According to SCAN+rVV10, a neutral sodium-on-thallium antisite defect in TlLiNa2Cl6 (R3, no. 146) (40-atom cell) has a cell spin magnetic moment of 2 Bohr magnetons and a maximum atom-resolved spin moment of 0.405 Bohr magnetons.

According to r²SCAN+D3(BJ)-ATM, a neutral copper-on-palladium antisite defect in GaCuPdO4 (Imma, no. 74) (28-atom cell) has a cell spin magnetic moment of 3 Bohr magnetons and a maximum atom-resolved spin moment of 0.826 Bohr magnetons.

At the AK13 level, Co substituting for B in Tl3BS3 (P21/m) (1 in 4) shows a cell spin magnetic moment of 3.999 Bohr magnetons and a maximum atom-resolved spin moment of 2.480 Bohr magnetons.

According to TASK, aluminum-site lead (4-fold site) in theta-aluminum(III) oxide (1 in 16) has a cell spin magnetic moment of 0.994 Bohr magnetons and a maximum atom-resolved spin moment of 0.240 Bohr magnetons.

At the vdW-DF2 level, a neutral cadmium vacancy (site 2 of 5) in ZnCd5S4Se2 (Cm, no. 8) (24-atom cell) (remark: doubtful: the moment doesn't fit the electron count, so bands are partly filled on this k-mesh) shows a cell spin magnetic moment of 1.282 Bohr magnetons and a maximum atom-resolved spin moment of 0.195 Bohr magnetons.

According to r²SCAN+D3(BJ)-ATM, a neutral hydrogen interstitial defect in Cd7Se2Te5 (R3m, no. 160) (42-atom cell) (remark: doubtful: the moment doesn't fit the electron count, so bands are partly filled on this k-mesh) has a cell spin magnetic moment of 0.778 Bohr magnetons and a maximum atom-resolved spin moment of 0.056 Bohr magnetons.

At the DFT (r2SCAN) level, a neutral oxygen vacancy in PtMnBaO6 (P312, no. 149) (27-atom cell) shows a cell spin magnetic moment of 5 Bohr magnetons and a maximum atom-resolved spin moment of 2.427 Bohr magnetons.

At the DFT (PBEsol) level, a neutral Au vacancy in LaAuBi (P63/mmc) (36-atom cell) (remark: doubtful: the moment doesn't fit the electron count, so bands are partly filled on this k-mesh) shows a cell spin magnetic moment of 0.556 Bohr magnetons and a maximum atom-resolved spin moment of 0.058 Bohr magnetons.

According to AK13, sulfur-site phosphorus (next to 1 Ca and 5 Sr) in CaSr3S4 (Cmmm, no. 65) (1 in 16) has a cell spin magnetic moment of 1 Bohr magnetons.

At the SOGGA11 level, Cl substituting for S (site 2 of 3) in InPS3Se (P1) (1 in 18) shows a cell spin magnetic moment of 1 Bohr magnetons and a maximum atom-resolved spin moment of 0.213 Bohr magnetons.

At the DFT (PBEsol) level, copper-site zinc in NbCuK2S4 (Fddd, no. 70) (1 in 4) shows a cell spin magnetic moment of 0.998 Bohr magnetons and a maximum atom-resolved spin moment of 0.207 Bohr magnetons.

According to DFT (LDA), thallium-site zinc in AlTl2NaF6 (Fm-3m, no. 225) (1 in 8) has a cell spin magnetic moment of 1 Bohr magnetons and a maximum atom-resolved spin moment of 0.610 Bohr magnetons.

At the DFT (PBEsol) level, a neutral As vacancy (site 2 of 4) in In5Ga2P3As4 (Cm) (42-atom cell) (remark: doubtful: the moment doesn't fit the electron count, so bands are partly filled on this k-mesh) shows a cell spin magnetic moment of 0.555 Bohr magnetons and a maximum atom-resolved spin moment of 0.050 Bohr magnetons.

At the DFT (PBEsol) level, selenium-site antimony in NpOSe (P4/nmm, no. 129) (1 in 8) shows a cell spin magnetic moment of 23.74 Bohr magnetons and a maximum atom-resolved spin moment of 2.747 Bohr magnetons.

According to AM05, a neutral Ge vacancy (site 2 of 5) in Ti5Pt4NiGe5 (Cm) (45-atom cell) (remark: doubtful: the moment doesn't fit the electron count, so bands are partly filled on this k-mesh) has a cell spin magnetic moment of 0.856 Bohr magnetons and a maximum atom-resolved spin moment of 0.101 Bohr magnetons.

According to DFT (PBEsol), a neutral sulfur vacancy in gadolinium sulfofluoride (GdSF) (P4/nmm, no. 129) (24-atom cell) (remark: doubtful) has a cell spin magnetic moment of 56.22 Bohr magnetons and a maximum atom-resolved spin moment of 6.862 Bohr magnetons.

At the DFT (PBEsol) level, a neutral iron vacancy in Ni7Fe2 (P-31m, no. 162) (27-atom cell) (remark: doubtful) shows a cell spin magnetic moment of 27.06 Bohr magnetons.

According to N12, a neutral hydrogen vacancy in KHBr2 (P63/mmc, no. 194) (32-atom cell) has a cell spin magnetic moment of 1 Bohr magnetons and a maximum atom-resolved spin moment of 0.379 Bohr magnetons.

At the r²SCAN+rVV10 level, selenium-site antimony (site 1 of 6) in Cd4GeSe6 (Cc, no. 9) (1 in 24) (remark: doubtful) shows a cell spin magnetic moment of 0.333 Bohr magnetons and a maximum atom-resolved spin moment of 0.087 Bohr magnetons.

At the HSEsol level, a neutral F vacancy in CuSbF6 (Fm-3m) (32-atom cell) shows a cell spin magnetic moment of 1 Bohr magnetons and a maximum atom-resolved spin moment of 0.588 Bohr magnetons.

According to r²SCAN+rVV10, a neutral copper-on-aluminum antisite defect in AlInCu2SSe3 (P1, no. 1) (40-atom cell) (remark: doubtful: the moment doesn't fit the electron count, so bands are partly filled on this k-mesh) has a cell spin magnetic moment of 0.736 Bohr magnetons and a maximum atom-resolved spin moment of 0.106 Bohr magnetons.

At the DFT (r2SCAN) level, Sb substituting for Cd in stannite Cu2CdSiTe4 (I-42m) (1 in 4) (remark: doubtful) shows a cell spin magnetic moment of 0.185 Bohr magnetons and a maximum atom-resolved spin moment of 0.066 Bohr magnetons.

According to optPBE-vdW, tantalum-site germanium in M-yttrium orthotantalate (C2/c, no. 15) (1 in 4) has a cell spin magnetic moment of 1 Bohr magnetons and a maximum atom-resolved spin moment of 0.146 Bohr magnetons.

At the DFT (PBEsol) level, Zn substituting for In (site 1 of 3) in In5Al2As7 (I-4m2) (1 in 10) (remark: doubtful) shows a cell spin magnetic moment of 0.336 Bohr magnetons and a maximum atom-resolved spin moment of 0.042 Bohr magnetons.